First-principles data

strontium niobium vanadium oxide Sr₅Nb₃VO₁₅ (space group P3m1) / DFT (PBEsol) / calculated electronic band gap: 2.58 eV
magnesium yttrium telluride MgY₂Te₄ (space group C2/m), (110) surface plane, 12.2 Å thick film / hybrid DFT (HSE06) / VBM depth below vacuum: 5.69 eV
Mg₆TeSe₅ (space group C2/m) / DFT (r2SCAN) (remark: doubtful) / average electron effective mass: 0.29 m0
VNi2Te3 (space group P21/m), sheet, 1 layer / SOGGA / calculated electronic band gap: 0.00 eV
zirconium molybdenum silicide Zr₂Mo₃Si₄ (space group P2₁/c), neutral molybdenum vacancy (14-fold site), relative to the pure elements, supercell of 36 atoms / hybrid DFT (HSE06) (remark: doubtful: it includes the strain energy of another functional's geometry) / formation enthalpy: 1.92 eV
orthorhombic GeS, substitutional antimony impurity at the germanium site, 1 of 16 replaced / r²SCAN+rVV10 (remark: doubtful) / substitutional energy: 0.96 eV
Ti₂AlC MAX phase, substitutional chlorine impurity at the carbon site, 1 of 8 replaced / DFT-LDA / N(E) within ~0.4 eV of EF: 0.461 states/eV per atom
Ga3N2P (space group R3), In substituting for Ga (next to 3 N and 1 P), 1 in 24 / GW (G0W0@HSE06) / calculated maximum gap around the Fermi energy: 1.350 eV / calculated E_LUMO − E_HOMO: 1.350 eV
Hf₂TaSe₃Te₃ (space group Cm), 2D sheet, 2-layer slab / DFT-LDA / N(E) within ~0.2 eV of EF: 0.410 states/eV per atom
intermetallic Au₂In₂Bi (space group Cmc2₁) / N12 / calculated electronic band gap: 0.00 eV
intermetallic WPt₂Cu (space group P4/mmm), neutral interstitial oxygen, 32-site supercell / N12 / N(E) within ~0.4 eV of EF: 0.535 states/eV per atom
vanadium molybdenum silicide V₂MoSi (space group Ama2) / DFT (PBEsol) / N(E) within ~0.2 eV of EF: 0.753 states/eV per atom / modulus of rigidity (Hill average): 130.1 GPa / VRH Young's modulus: 328.8 GPa / ν_VRH: 0.263 / polycrystalline longitudinal sound velocity: 7.530 km s⁻¹ / polycrystalline transverse sound velocity: 4.269 km s⁻¹
LiAg3I4 (space group I-42m), neutral I interstitial, 32-atom cell / hybrid DFT (HSE06) / calculated maximum gap around the Fermi energy: 2.033 eV / calculated E_LUMO − E_HOMO: 0.000 eV
intermetallic CaScNi₂Al₄ (space group Amm2) / hybrid DFT (HSE06) (remark: doubtful: it includes the strain energy of another functional's geometry) / ΔEf: -0.57 eV/atom
intermetallic Hf₃Sc₃Rh₄In₆ (space group Amm2) / OFR2 (remark: doubtful: it includes the strain energy of another functional's geometry) / mixing energy relative to Hf₃Rh₂In₃ and Sc₃Rh₂In₃ in the P6̄2m structure: -2.691 meV/atom
intermetallic Y₆PdCu₅ (space group Cmmm), substitutional manganese impurity at the copper site (site 2 of 3), 1 of 15 replaced / DFT (r2SCAN) / a: 4.918 Å / lattice parameter b: 14.78 Å / length of lattice vector c: 6.956 Å / mean distance between the dopant and its 14 nearest neighbours: 3.188 Å / ΔV/V (per-atom volumes): 0.799 %